First-principles data

Compound	Space group	System	Functional	Result
GdHfB<sub>4</sub>	P6/mmm	-	r²SCAN	maximum magnetic moment on an individual atom 7.07 Bohr magnetons; volume magnetization μ<sub>0M</sub> 0.00 T; Fermi-level spin polarization magnitude 0.00 %; magnetic energy difference ΔE = E<sub>other</sub> − E<sub>FM</sub> (lowest-energy other order) -13 meV per magnetic atom
Nb<sub>6</sub>PdPt (110) surface	Pm-3	-	r²SCAN	electron work function 3.98 eV
Ni<sub>3</sub>Si (112) surface	I4/mmm	without spin polarization	r²SCAN	electron work function 5.01 eV
LiBaYTe<sub>3</sub> (011) surface	Cmcm	-	r²SCAN+rVV10	ionization energy 5.04 eV
NbIr (100) surface	Pmma	-	r²SCAN	surface energy σ 2.26 J m⁻²
TaPt	P4/mmm	(211) surface	r²SCAN	electron work function 4.42 eV
V<sub>4</sub>Al<sub>5</sub> (11-2) surface	C2/m	-	r²SCAN	electron work function 4.32 eV
Ho5GaS4	I4/m	-	r²SCAN	elastic shear modulus 59 GPa; modulus of elasticity in tension 145 GPa